Al2SnSi3O11 (space group P1) | rev-vdW-DF2 | volume 13.6 Å³/atom
ScZr4N4 (space group I4/m), (001) surface, 9.1 Å film | PBEsol | surface energy 1.62 J/m2
Ca2Ir2GaAl (space group C2/c) | HSE06 | computed band gap 0.00 eV
ZrRuAu2 (space group P4/mmm), neutral Zr-on-Ru antisite, 32-atom cell, from the pure elements | PET-MAD-S 1.6 (machine-learned potential) | formation energy 0.36 eV
B2S2O9, neutral B vacancy in a sheet, 52-atom cell | PBEsol | net spin moment of the cell 3 μB | largest spin moment on one atom 0.775 μB
Ba3Cu2O5, (010)-oriented film, thickness: approx. 8 Å, indexing: ordered cell, substitution: Ca for outermost Ba | PBEsol | ionization energy 3.56 eV
Cd2SeTe (space group I-42d) | mBJ | mean electron effective mass 0.15 m_e
La6GaSn2, (10-10)-oriented film, thickness: approx. 7 Å, indexing: ordered cell, substitution: Ce for outermost La | PBEsol+SOC | net magnetic moment 0.42 μB/atom
La2Mo2O7 (space group I4_1/amd), Se on the O site (next to 2 Mo), 1 out of 28 | mTASK | density of states within about 0.4 eV of the Fermi level 0.204 states/eV per atom | spin polarisation near the Fermi level 100 % | net spin moment of the cell 16 μB | largest spin moment on one atom 2.066 μB
Sc3Zn2Ga (space group P-3m1), (11-20) surface, film thickness 7.0 Å | HSE06 | work function 3.99 eV
TiRuIrSn (space group I-4m2), Bi on the Sn site, 1 out of 8 | r2SCAN+SOC | density of states within about 0.4 eV of the Fermi level 0.341 states/eV per atom
InAlP2 (space group P-4m2) | r2SCAN | lattice constant a 4.013 Å | lattice constant c 5.688 Å